Calculated properties

K2H6PbO6 (R-3), Se substituting for O, 1 in 24; r2SCAN+rVV10 (remark: doubtful: it relaxed to a cell whose proportions differ from the given one's by over 8%); substitutional energy: 2.9 eV
CaO$_4$Sr$_3$ (Cmmm), substitutional S on the O site (next to 2 Ca and 4 Sr), substituted fraction x = 1/16; WC (remark: doubtful: it includes the strain energy of another functional's geometry); substitutional energy: 2.5 eV
NNi$_3$ (P6$_3$22), substitutional Sn on the Ni site, substituted fraction x = 1/18; r2SCAN+rVV10 (remark: doubtful: it includes the strain energy of another functional's geometry); substitutional energy: 1.6 eV
Cu3Au-type Ir$_3$Nb, substitutional Zn on the Nb site, substituted fraction x = 1/8; BLYP (remark: doubtful: it includes the strain energy of another functional's geometry); substitutional energy: 1.9 eV
Mg$_3$Pt$_4$Zn (C2/m), substitutional In on the Zn site, substituted fraction x = 1/4; PET-OMat-S (machine-learned potential); substitutional energy: 0.2 eV
O$_2$Si (C2/m), substitutional Li on the Si site (site 1 of 2), substituted fraction x = 1/12; TM (remark: doubtful: it includes the strain energy of another functional's geometry); substitutional energy: 9.5 eV
La8As4PSe3 (R-3m), K substituting for La (next to 3 As and 3 Se), 1 in 16; r²SCAN; substitutional energy: 1.8 eV
Au6Si (P4/mmm), Pt substituting for Au (site 2 of 3), 1 in 24; GGA-PBEsol; substitutional energy: 0.3 eV